tetragonal Pb2TiNbO6 [P4/mmm, no. 123], neutral Ti on the Pb site, 30-atom cell, from the pure elements by MACE-MPA-0 (machine-learned potential) → formation energy -1.60 eV